According to DFT (r2SCAN), the Y₅Nb₂O₁₂(110) surface (C2/m) (YO₂-terminated, with 2 O beneath and, on the other side, terminated by 2 O, with Nb beneath) has a mean surface energy γ of 1.20 J/m^2 and a half the trace of the mean surface stress tensor (tensile positive) of 0.6 N/m.
According to DFT (r2SCAN), the (111) surface of Co2AlSi (Fm-3m) (ending in Al over Co and, on the other side, ending in Co over Si) has a mean surface energy γ of 2.41 J/m^2 and a half the trace of the mean surface stress tensor (tensile positive) of 4.1 N/m.
According to DFT (r2SCAN), the Y₂Rh₃Ge(101̄1) surface (R3̄m) (Rh-terminated, with Y beneath and, on the other side, Y-terminated, with Rh₂Ge beneath) has a mean surface energy γ of 1.74 J/m^2 and a half the trace of the mean surface stress tensor (tensile positive) of 3.0 N/m.
According to DFT (r2SCAN), the (10-11) surface of TaRu7 (P-6m2) (ending in 2 Ru over 2 Ru and TaRu and, on the other side, ending in 2 Ru over TaRu) has a mean surface energy γ of 3.07 J/m^2 and a half the trace of the mean surface stress tensor (tensile positive) of 3.6 N/m.
According to r2SCAN+rVV10, the anti-Th3P4-type Pr₄Bi₃(110) surface (Bi-terminated, with Pr beneath and, on the other side, Pr-terminated, with Bi beneath) has a mean surface energy γ of 1.00 J/m^2 and a half the trace of the mean surface stress tensor (tensile positive) of 0.4 N/m.
According to DFT (r2SCAN), the VFe(100) surface (Pm3̄m) (V-terminated, with Fe beneath and, on the other side, Fe-terminated, with V beneath) has a mean surface energy γ of 2.69 J/m^2 and a half the trace of the mean surface stress tensor (tensile positive) of 1.1 N/m.
At the DFT (r2SCAN) level, the (101) surface of CoPd2Pt (P4mm) (ending in Pd over Co and, on the other side, ending in Pd over Pt) shows a mean surface energy γ of 1.83 J/m^2 and a half the trace of the mean surface stress tensor (tensile positive) of 1.5 N/m.
According to DFT (r2SCAN), the (0001) surface of Ca2MnIr3 (R-3m) (ending in Mn over Ca and, on the other side, ending in Ca over 3 Ir) has a mean surface energy γ of 1.39 J/m^2 and a half the trace of the mean surface stress tensor (tensile positive) of 2.8 N/m.
At the DFT (r2SCAN) level, the Li₂TaNbO₆(112̄0) surface (R3) (O-terminated, with O and O beneath) shows a mean surface energy γ of 1.34 J/m^2, a position of filled surface states above the valence band edge of 0.29 eV and a half the trace of the mean surface stress tensor (tensile positive) of 1.8 N/m.
At the DFT (r2SCAN) level, the ordered Sr₀.₅Ca₁.₅Sn(011) surface (Pmc2₁) (CaSn-terminated, with Sr beneath and, on the other side, SrSn-terminated, with Ca beneath) shows a mean surface energy γ of 0.73 J/m^2 and a half the trace of the mean surface stress tensor (tensile positive) of -0.1 N/m.
According to DFT (r2SCAN), the La₂CuGe₆(100) surface (Amm2) (CuGe₄-terminated, with La₂Ge₂ beneath and, on the other side, La₂Ge₂-terminated, with CuGe₄ beneath) has a mean surface energy γ of 1.05 J/m^2 and a half the trace of the mean surface stress tensor (tensile positive) of 0.4 N/m.
At the DFT (r2SCAN) level, the nickel monogermanide(0001) surface (P6₃/mmc) (Ni-terminated, with Ge beneath and, on the other side, Ge-terminated, with Ni beneath) shows a mean surface energy γ of 2.11 J/m^2 and a half the trace of the mean surface stress tensor (tensile positive) of 0.1 N/m.
At the DFT (r2SCAN) level, the Sc₅SiSe₅(201̄) surface (C2/m) (Sc₂Se₃-terminated, with Sc₃SiSe₂ beneath and, on the other side, Sc₃SiSe₂-terminated, with Sc₂Se₃ beneath) shows a mean surface energy γ of 0.62 J/m^2 and a half the trace of the mean surface stress tensor (tensile positive) of 1.3 N/m.
At the DFT (r2SCAN) level, the MgCu2-type erbium dialuminide(100) surface (terminated by 2 Al, with Er beneath and, on the other side, Er-terminated, with 2 Al beneath) shows a mean surface energy γ of 1.62 J/m^2 and a half the trace of the mean surface stress tensor (tensile positive) of 1.5 N/m.
At the DFT (r2SCAN) level, the Au₂NbVS₄(101̄1) surface (P6̄m2) (terminated by a half-occupied layer of S, with S and V beneath and, on the other side, terminated by a half-occupied layer of S, with Au, S and S beneath) shows a mean surface energy γ of 1.04 J/m^2 and a half the trace of the mean surface stress tensor (tensile positive) of -0.2 N/m.
According to DFT (r2SCAN), the (0001) surface of YSi2 (P6/mmm) (ending in 2 Si over Y and, on the other side, ending in Y over 2 Si) has a mean surface energy γ of 1.37 J/m^2 and a half the trace of the mean surface stress tensor (tensile positive) of 1.7 N/m.
According to DFT (r2SCAN), the Li₂PtSb(111) surface (F4̄3m) (Li-terminated, with Sb beneath and, on the other side, Li-terminated, with Pt beneath) has a mean surface energy γ of 0.58 J/m^2 and a half the trace of the mean surface stress tensor (tensile positive) of -0.1 N/m.
According to DFT (r2SCAN), the TbPd₂Si₂(001) surface (I4/mmm) (terminated by a half-occupied layer of Si, with Tb beneath and, on the other side, terminated by a half-occupied layer of Si, with 2 Pd beneath) has a mean surface energy γ of 1.64 J/m^2 and a half the trace of the mean surface stress tensor (tensile positive) of 1.3 N/m.
At the DFT (r2SCAN) level, the Sr₄RuO₆(011̄2) surface (R3̄c) (O-terminated, with 2 Sr beneath and, on the other side, O-terminated, with Sr beneath) shows a mean surface energy γ of 1.18 J/m^2 and a half the trace of the mean surface stress tensor (tensile positive) of 1.0 N/m.
According to DFT (r2SCAN), the BaMg₂F₆(100) surface (P4/mmm) (Mg₂F₄-terminated, with BaF₂ beneath and, on the other side, BaF₂-terminated, with Mg₂F₄ beneath) has a mean surface energy γ of 0.55 J/m^2, a position of filled surface states above the valence band edge of 0.20 eV and a half the trace of the mean surface stress tensor (tensile positive) of 1.1 N/m.
At the DFT (r2SCAN) level, the Zr₄CoP(100) surface (P4/mcc) (P-terminated, with Zr beneath and, on the other side, Zr-terminated, with Zr and Co beneath) shows a mean surface energy γ of 1.82 J/m^2 and a half the trace of the mean surface stress tensor (tensile positive) of 0.8 N/m.
At the DFT (r2SCAN) level, the (01-2) surface of Ba4Ti11O26 (P1) (ending in Ti7O14 over Ti2O4 and, on the other side, ending in Ba4Ti2O8 over Ti2O4) shows a mean surface energy γ of 0.93 J/m^2 and a half the trace of the mean surface stress tensor (tensile positive) of 0.8 N/m.
According to r2SCAN+rVV10, the Cr₄GeTe₈(111) surface (F4̄3m) (Ge-terminated, with 4 Te beneath and, on the other side, Cr-terminated, with 3 Te beneath) has a mean surface energy γ of 0.46 J/m^2 and a half the trace of the mean surface stress tensor (tensile positive) of 0.4 N/m.
At the DFT (r2SCAN) level, the Sr₂Mn₃Bi₂O₂(112) surface (I4/mmm) (terminated by a half-occupied layer of Mn, with Sr, pattern: 1 of 2 that end so beneath) shows a mean surface energy γ of 0.86 J/m^2 and a half the trace of the mean surface stress tensor (tensile positive) of 1.1 N/m.